Calculated properties

With r²SCAN, we obtain for LaPt3Sb in I4mm a n(La 5d) per atom summed over filled states of 2.1, a mean energy of the filled lanthanum 5d states measured from the Fermi level of -3.12 eV, a n(La 4f) per atom summed over filled states of 0.2, a mean energy of the filled lanthanum 4f states measured from the Fermi level of -2.13 eV, a n(Pt 5d) per atom summed over filled states of 9.0 and a mean energy of the filled platinum 5d states measured from the Fermi level of -3.49 eV.

With r²SCAN, we obtain for KUBS4 in P21/m a computed direct band gap of 0.67 eV and a computed E_gap with SO coupling of 0.57 eV.

With r²SCAN, we obtain for Ba2MgCu3Sn4 in P-4m2 an imaginary part of the dielectric constant due to interband transitions at 3 eV of 13 and an imaginary part of the dielectric constant due to interband transitions at 5 eV of 5.9.

Calculations on CsNaMgI4 in P21/m with r2SCAN+rVV10 yield a formation enthalpy of -1.43 eV/atom.